Simulation summary

Within r²SCAN+rVV10, K₂TcI₂Br₄ [C2/m, No. 12] is found to have a mh* (4° from a*) of 3.6 m₀, an effective mass of holes at 4° to the c-axis of 5.0 m₀ and a mh* along b of 7.3 m₀.
silver antimonide (AgSb₂) [P2₁/c, No. 14] was studied in r²SCAN+rVV10, where its effective mass of holes at 11° to the a-axis equals 0.20 m₀, its mh* along b equals 0.28 m₀ and its valence-band hole effective mass at an angle of 11° to the reciprocal axis c* equals 0.68 m₀.
Within r²SCAN+rVV10, barium titanium sulfide (Ba₂TiS₄) [I4/mmm, No. 139] is found to have an in-plane (ab) hole effective mass of 0.47 m₀.
Within r²SCAN+U, CrTi₂V₃(PO₄)₆ [P1, No. 1] is found to have a hole eff. mass (12° from [01−1]) of 20 m₀.
NbBr2F2 [Immm] was studied in r²SCAN+rVV10, where its hole effective mass along c equals 2.7 m₀ and its m*h,a equals 4.2 m₀.
Within r2SCAN, rubidium strontium cadmium fluoride (Rb₃SrCd₂F₉) [P-3m1, No. 164] is found to have an in-plane (ab) hole effective mass of 1.8 m₀ and a hole effective mass along c of 1.9 m₀.
Within r²SCAN+rVV10, LaSb3S6 [P21/m] is found to have a mh* along b of 0.95 m₀, a hole effective mass along [101] of 1.3 m₀ and a hole effective mass along [10−1] of 2.8 m₀.
lithium iron hydride (Li₃FeH₇) [Cm, No. 8] was studied in r2SCAN, where its valence-band hole effective mass at an angle of 7° to the reciprocal axis c* equals 7.2 m₀, its effective mass of holes at 7° to the a-axis equals 21 m₀ and its mh* along b equals 23 m₀.